Computed values

compound & space group & system & functional & WF [eV] \\
\hline
Y$_2$Ni$_2$Cu$_3$ (100) surface & C2/m, monoclinic & 8.8-Å-thick slab & r2SCAN+rVV10 & 3.1 \\
Sc$_5$Zn$_4$Al (101) surface & P4/mmm, tetragonal & 9.7-Å-thick slab & DFT-PBEsol & 3.6 \\
ScPtAgZn & F-43m & (110) surface, 4.5 Å film & hybrid DFT (HSE06) & 3.8 \\
Hf2S3 & C2/m & (010) surface, 21.2 Å film & DFT-PBEsol & 4.1 \\
Hf$_2$ZrC$_2$N (11$\bar{2}$0) surface & P3m1, trigonal & 8.1-Å-thick slab & DFT (LDA) & 3.3 \\
Y$_3$Ni$_2$Si$_2$ (010) surface & Immm, orthorhombic & 4.1-Å-thick slab & DFT (LDA) & 3.4 \\
TiRu$_6$Al$_5$ (010) surface & Cmmm, orthorhombic & 12.7-Å-thick slab & HISS & 4.8 \\
Sc$_6$Sb$_3$AsSe$_2$ (010) surface & C2/m, monoclinic & 5.9-Å-thick slab & hybrid DFT (HSE06) & 3.8 \\